According to HSE06, a random alloy of NiTi0.25Mn0.75O3 (R-3) has a theoretical band gap of 3.14 eV.
At the r2SCAN level, the (0 0 1) face of Y4PdAu3 (Pmm2) (top layer Y, then Au and, on the other side, top layer Y, then Pd) shows a mean surface energy of 1.08 J/m² and a mean tensile surface stress averaged over directions of 1.1 N/m.
According to PBE0, a titanium–carbon defect pair (Ti_In–C_O) in bixbyite diindium trioxide (Ia-3) (remark: the host may rearrange around C_O–Ti_In(+5); C_O–Ti_In(+5) may not be converged) has a transition level above valence band (+5/+2) of 2.39 eV.
At the r2SCAN with HSE06 band edges level, the hydrogen interstitial (H_i) in Sr3ZnPdO6 (R-3c) (Δμ at the growth limit of lowest defect ΔHf) shows a formation energy with Fermi level in mid gap of 1.16 eV.
At the r2SCAN with HSE06 band edges level, a lanthanum vacancy (V_La) in H-type lanthanum pyrosilicate (on the 2i (0.24, 0.72, 0.35) site) (remark: further charges may be stable) shows a unpaired electrons (charge +1) of 0.00, a unpaired electrons (charge -2) of 1 and a unpaired electrons (charge -3) of 0.00.
At the r2SCAN with HSE06 band edges level, Li on Ca's site in Ca2SiS4 (Pnma) (site 4a at 0 0 0) shows an emission width at 300 K (electron capture at charge 0) of 0.52 eV.
At the r2SCAN+rVV10 level, the (110) surface of Ba7Al4Sb9 (Pmmn) (ending in half a plane of Sb over Ba) shows a work function of 3.59 eV.
According to r2SCAN+rVV10, a random alloy of Pb0.733La0.267Te (Fm-3m) (remark: The cell didn't keep the structure that is given, since its atoms moved up to 1.1 Å from their sites, so its values are those of a distorted form) has a mixing energy of 36.2 meV/atom, an interaction parameter of 0.370 eV per shared site, a density of 7.47 g/cm³ and a volume above Vegard's law of 3.5 %.
According to r2SCAN with HSE06 band edges, a europium substitutional on calcium (Eu_Ca) in clinopyroxene CaZnGe2O6 (C2/c) has a transition level above valence band (+1/0) of 3.00 eV and a transition level below conduction band (+1/0) of 1.50 eV.
At the r2SCAN level, the (0 1 0) face of Co3Al2B2 (Cmmm) (top layer Co, then B) shows a work function of 4.92 eV.
At the r2SCAN level, the (010) surface of La4CoSnBi (Cmcm) (ending in La over La and SnBi) shows a tensile surface stress averaged over directions of 0.6 N/m.
According to r2SCAN with HSE06 band edges, a phosphorus vacancy (V_P) in ZnSiAsP (I212121) (Δμ at the growth limit of lowest defect ΔHf) has a formation energy with Fermi level at valence band top (charge +1) of 1.75 eV, a formation energy with Fermi level at valence band top (charge 0) of 2.46 eV and a formation energy with Fermi level at valence band top (charge -1) of 3.52 eV.
At the HSE06 level, a tellurium substitutional on antimony (Te_Sb) in wurtzite indium monoantimonide shows a transition level above valence band (+1/0) of 0.37 eV and a transition level below conduction band (+1/0) of 0.00 eV. In the lab, InSb (F-43m) shows a defect level below the conduction band of 0.6 meV (for Te, donor) and a defect level below the conduction band of 0.6 meV (for Te, shallow donor).
According to HSE06, the (110) surface of Mg2HgZnSe4 (I-42m) (ending in Se over 2 Mg, from the bulk band edges) has an ionization energy of 6.28 eV.
According to HSE06, Cu vacancy in Cu2CdSiTeSe3 (Cm) has a transition level above valence band (0/-1) of 0.06 eV and a transition level below conduction band (0/-1) of 1.32 eV.
According to r2SCAN with HSE06 band edges, a Ho-for-Pb substitution in pre-perovskite lead titanate (optimal growth conditions for forming the defect) (remark: further charges may be stable) has a formation energy with Fermi level at valence band top (charge +1) of -1.12 eV and a formation energy with Fermi level at valence band top (charge 0) of 2.25 eV.